Simulation summary

- HgCd2Te2Se [Cmc2_1, orthorhombic]: HSE06+SOC Seebeck coefficient α at 600 K without doping -528 μV K⁻¹, Seebeck coefficient α at 900 K without doping -350 μV K⁻¹